Computed values

r2SCAN+rVV10 gives RbCrGeSe3 in P21/m an effective density of valence states at 300 K of 4.4e+19 per cm³, a distance to the next valence band of its spin of 0.58 eV and a distance to the valence top of the other spin of 0.14 eV. r2SCAN+U+rVV10 gives rhombohedral Tl2NiMn2O6 in R-3 an effective density of valence states at 300 K of 3.4e+18 per cm³, a distance to the next valence band of its spin of 0.62 eV and a distance to the valence top of the other spin of 0.08 eV. r2SCAN predicts that triclinic Na2Cu3Ge4O12 in P-1 has an effective density of valence states at 300 K of 2.8e+20 per cm³, a distance to the next valence band of its spin of 0.23 eV and a distance to the valence top of the other spin of 0.29 eV. r2SCAN+U gives triclinic Li2MnCrF6 in P1 an effective density of valence states at 300 K of 8.3e+20 per cm³, a distance to the next valence band of its spin of 0.89 eV and a distance to the valence top of the other spin of 1.84 eV.